crystal, case, theory, spin multiplicity of the ground state
gaseous WBr, name: tungsten monobromide, ωB97M-V//ωB97X-D3(BJ), 6